Calculated properties

We ran HSE on the (010) surface plane of BaV2O6 (space group C2/m) (7.5 Å film) and found that its EA is 3.2 eV.

We ran r²SCAN on BeCdHgTe3 (space group Cm) and found that its mean atomic volume is 31 A^3/atom.

Experiment gives Mg2Ga (P-62c) a formation enthalpy of -35.1 kJ/mol (referred to solid Mg and solid Ga). When Mg2Ga (space group P63/mmc) is calculated with PBEsol+D3(BJ) (remark: doubtful: it includes the strain energy of another functional's geometry), the ΔEf is -0.1 eV/atom.

We ran N12-SX on the (010) surface plane of Bi3PS3 (space group P21/m) (10.2 Å film) and found that its IP is 4.8 eV.

We ran r²SCAN on the (110) surface plane of TaNb2Al (space group P4/mmm) (4.8 Å film) and found that its surface energy is 2.2 J/m².

We ran r²SCAN on a (10-10)-oriented film of Y3PdAl3Si2 (about 12 Å thick (on the ordered crystal's own axes), with Lu for the outermost Y) and found that its work function Φ is 3.2 eV.

We ran GGA-PBEsol on Ba on the Sr site (Ba_Sr) (6-fold site) in Sr2RuAgO6 (space group R3) (1 in 8) and found that its unit cell dimension a is 5.788 Å, its c lattice constant is 13.68 Å, its average bond length at the dopant site (6 nearest neighbors) is 2.678 Å and its lattice volume change on a per-atom basis is 1.023 %.

We ran GGA-PBEsol on ZnVO3 (space group Pnma) and found that its mean atomic volume is 9 A^3/atom.

We ran HSE on the (11-20) surface of CoOsF6 (space group R-3) (10.4 Å film) and found that its EA is 6.3 eV.

When the (110) surface plane of MnRuNiAl (space group F-43m) (4.1 Å film) is calculated with MACE-MPA-0 (machine-learned potential), the surface energy is 1.8 J/m².

When a neutral Cd vacancy (V_Cd) (site 4 of 4) in Cd6Se5Te (space group Pmm2) (24-atom cell) is calculated with r²SCAN (remark: doubtful: the moment doesn't fit the electron count, so bands are partly filled on this k-mesh), the total spin magnetic moment of the cell is 0.775 μ_B and the highest spin moment of any atom is 0.173 μ_B.

When Hf3TaSiGe (space group Aem2) is calculated with BLYP (remark: doubtful: it includes the strain energy of another functional's geometry), the ΔEf is -0.4 eV/atom.

When the (001) surface plane of SrTeO4 (space group C2/c) (6.2 Å film) is calculated with HSE, the EA is 4.5 eV.

We ran SOGGA11 on Sc substituting for Cu in PtCu3 (space group Pm-3m) (1 in 24) and found that its DOS within ~0.4 eV of EF is 0.384 states/eV per atom.

We ran r²SCAN on Zr2BiAs (space group P63/mmc) and found that its unit cell dimension a is 3.967 Å and its c lattice constant is 13.58 Å.

When Nb2Ru2Al (space group C2/m) is calculated with HSE, the theoretical band gap Eg is 0.0 eV.

We ran PBE0 on Cu2ZnO4 (space group I41/amd) (remark: not the ground state) and found that its highest spin moment of any atom is 1.109 μ_B.

We ran BEEF-vdW on Ru on the Fe site (Ru_Fe) (10-fold site) in Fe2Te (space group P-3m1) (1 in 16) and found that its energy of substitution is 0.1 eV.

When the (11-20) surface plane of BaAuGa2 (space group R-3m) (8.8 Å film) is calculated with GGA-PBEsol, the work function Φ is 3.1 eV.

We ran HSE on a sheet of Sb2SeTe2 (space group C2/m) (1 layer) and found that its EA is 4.5 eV.

We ran HISS on a (100)-oriented film of IrCu (about 11 Å thick ({111} on the underlying cubic axes), with Pt for the outermost Cu) and found that its work function Φ is 5.5 eV.

When Te on the Se site (Te_Se) (next to 3 Hf) in Hf2ZrS4Se2 (space group P3m1) (1 in 8) is calculated with r²SCAN+D3(BJ), the energy of substitution is 1.0 eV.

We ran GGA-PBEsol on the (110) surface of Ta5WMo4 (space group P4/mmm) (6.8 Å film) and found that its surface energy is 3.1 J/m².

When Ba2Lu2O5 (space group Ima2) is calculated with WC, the theoretical maximum gap around the Fermi energy is 2.220 eV and the theoretical E_LUMO − E_HOMO is 2.220 eV.